According to PBEsol, tetragonal HfZrN₂ (#123) (ordered P4/mmm structure with 22% unlike-atom pairs) has a density of states within about 0.4 eV of the Fermi energy of 0.310 states/eV per atom and a total energy with respect to the P4mm-ordered phase of 1.383 meV per atom.

According to r²SCAN, monoclinic Ag₁₀Cu₂Sn₃Sb (#6) (uniaxial strain ε = -0.8% along [010]) has a density of states within about 0.4 eV of the Fermi energy of 0.244 states/eV per atom, a strain energy Es of 0.248 meV per atom and a uniaxial stress (+ tensile, − compressive) of -0.624 GPa.

At the r²SCAN level, monoclinic Hf₂ZrTaSe₈ (#10) (uniaxial strain ε = -0.5% along [010]) (remark: doubtful) shows a density of states within about 0.4 eV of the Fermi energy of 0.239 states/eV per atom.

According to WC, hexagonal Zr₂Al₃C₄ (#194) (shear strain of +4.5% between the [0001] and [112̄0] directions) has a density of states within about 0.4 eV of the Fermi energy of 0.114 states/eV per atom.

At the r²SCAN level, monoclinic HfZr₂N₃ (#12) (Immm-ordered) shows a density of states within about 0.4 eV of the Fermi energy of 0.305 states/eV per atom.

At the LDA level, tetragonal MnFe₂Co₂Ni₇ (#115) shows a density of states within about 0.4 eV of the Fermi energy of 1.040 states/eV per atom, a spin polarisation in the vicinity of the Fermi level of -18.21 % and a largest on-site spin moment of 2.681 μ_B.

According to r²SCAN, Pt4In5Ga3 (P-43m) (remark: doubtful) has a density of states within about 0.4 eV of the Fermi energy of 0.331 states/eV per atom.

At the PBE level, monoclinic Sn₃Si₄C₅Ge₂ (#8) shows a density of states within about 0.4 eV of the Fermi energy of 0.214 states/eV per atom.